Si(100)-(2×1), with one H on each dimer atom, band of the bend of BH bonded to B and Si (the higher in wavenumber of 2 such; one mode per cell) at the reacting site after the step Si-H* + B2H6 → Si-B2H5* + H2, 1.2 nm² cell by DFT (PBEsol) (remark: not checked against measurements; the product may have lower forms; rough, from few k-points) → infrared intensity (per cell, summed over both in-plane directions) 69 km/mol
bare W(110), band of the antisymmetric W-O stretch of O bonded to three W (2 modes per cell) at the reacting site after the step MoO2Cl2 → MoOCl2* + O*, 1.1 nm² cell by r2SCAN+rVV10 (remark: not checked against measurements; the product may have lower forms) → infrared intensity (per cell, field normal to the surface) 0.4 km/mol
hydroxylated α-Al2O3(0001), with 15.3 bridging OH per nm², band of the O-C stretch of CH3 bonded to O (2 modes per cell) at the reacting site after the step O-H* + SiPh(OMe)3 → O-SiPh(OMe)2* + MeOH, 1.4 nm² cell by r2SCAN+rVV10 (remark: not checked against measurements; the product may have lower forms) → infrared intensity (per cell, field normal to the surface) 84 km/mol
α-cristobalite SiO2(101) with a single-silanol density of 4.9 nm⁻², band of the Si-O stretch of O bonded to Hf and Si (mixed with the Hf-O stretch of O bonded to Hf and Si; one mode per cell) at the reacting site after the step O-Hf(OMe)3* + H2S → O-Hf(OMe)2(SH)* + MeOH (earlier: Hf(OMe)4 monomer binds at O-H and loses OMe as MeOH), supercell cross-section 1.6 nm² by DFT (PBEsol) (remark: not checked against measurements; the product may have lower forms; rough, from few k-points) → infrared intensity (per cell, summed over both in-plane directions) 350 km/mol
amorphous Si3N4 with 4.3 NH2 and 4.3 NH per nm², band of the bend of NH bonded to two Si (mixed with the antisymmetric Si-N stretch of NH bonded to two Si; the higher in wavenumber of 2 such; one mode per cell) at the reacting site before the step N-H* + Hf(NMe2)4 → N-Hf(NMe2)3* + HNMe2, 1.2 nm² cell by DFT (PBEsol) (remark: not checked against measurements; one small patch, and a learned potential made the glass) → infrared intensity (per cell, field normal to the surface) 3.8 km/mol
amorphous InGaZnO4 slab bearing 6.9 OH per square nanometer of surface, band of the skeletal bend at N bonded to two C and Si (mixed with the skeletal bend at SiH2 bonded to N and O; N-Si stretch of SiH2 bonded to N and O; the 2nd highest in wavenumber of 3 such; one mode per cell) at the reacting site before the step O-SiH2(NEt2)* + H2O → O-SiH2(OH)* + HNEt2 (earlier: SiH2(NEt2)2 binds at O-H and loses NEt2 as HNEt2), supercell cross-section 1.2 nm² by r2SCAN+rVV10 (remark: not checked against measurements; one small patch, and a learned potential made the glass) → infrared intensity (per cell, field normal to the surface) 0.4 km/mol
hydroxylated monoclinic HfO2(-111) with terminal and bridging OH densities of 2.3 and 2.3 nm⁻² respectively, band of the O-H stretch of OH bonded to Hf (one mode per cell) at the reacting site before the step O-H* + Si2Cl6 → O-Si(SiCl3)Cl2* + HCl (SiCl3 = trichlorosilyl), supercell cross-section 1.3 nm² by rev-vdW-DF2 (remark: not checked against measurements) → infrared intensity (per cell, field normal to the surface) 12 km/mol
SH/H-terminated Ge(100)-(2×1) (one of each per dimer, all SH on the same side of the dimer row), band of the S-H stretch of weakly hydrogen-bonded SH bonded to Ge (one mode per cell) at the reacting site after the step S-H* + MoO2Cl2 → S-MoO2Cl* + HCl, supercell cross-section 1.3 nm² by DFT (PBEsol) (remark: not checked against measurements; the product may have lower forms) → infrared intensity (per cell, field normal to the surface) 0.1 km/mol
clean Ru(0001), band of the torsion of CH3 bonded to three Ru (2 modes per cell) at the reacting site before the step AlMe2* → AlMe* + Me* (earlier: AlMe3 monomer dissociates at its bond to Me), supercell cross-section 1.0 nm² by rev-vdW-DF2 (remark: not checked against measurements; one Me had left the Al atom beforehand, which the equation doesn't show; other bonds also changed, which the equation doesn't show) → infrared intensity (per cell, field normal to the surface) 0.0 km/mol
Ir(111), with a quarter layer of O in fcc hollows (2×2), band of the umbrella of CH3 bonded to Pt (the higher in wavenumber of 2 such; one mode per cell) at the reacting site after the step Pt(MeCp)Me3 → C9H15Pt* + H* (Pt(MeCp)Me3 dissociates at a C-H bond of the ring's methyl), 1.0 nm² cell by rev-vdW-DF2 (remark: not checked against measurements; the product may have lower forms) → infrared intensity (per cell, field normal to the surface) 32 km/mol
Mo(110), with half a layer of O in threefold hollows (2×1), band of the O-H stretch of OH bonded to three Mo (one mode per cell) at the reacting site after the step H2O → OH* + H* (H2O dissociates at a bond to H), 1.1 nm² cell by rev-vdW-DF2 (remark: not checked against measurements; the product may have lower forms) → infrared intensity (per cell, field normal to the surface) 32 km/mol
(NH2 + H)/GaN(10-10) at full coverage (one NH2 atop each surface Ga, one H atop each surface N), band of the bend of NH bonded to three Ga (the lower in wavenumber of 2 such; one mode per cell) at the reacting site before the step N-H* + HfCl4 → N-HfCl3* + HCl, supercell cross-section 1.0 nm² by DFT (PBEsol) (remark: not checked against measurements; rough, from few k-points) → infrared intensity (per cell, summed over both in-plane directions) 250 km/mol